* Si2N2O in Cmc21, Co migration by the interstitial mechanism, path: the lowest for long-range travel along one line, charge 0: r2SCAN meta-GGA (remark: a rival form or path lies close; the supercell may bias an open shell's anisotropy; not checked against measurements) lowest principal value of the saddle's elastic dipole less the ground state's orientation average (positive if it expands the crystal) -2.1 eV, middle principal value of the saddle's elastic dipole less the ground state's orientation average (positive if it expands the crystal) 0.4 eV, highest principal value of the saddle's elastic dipole less the ground state's orientation average (positive if it expands the crystal) 2.9 eV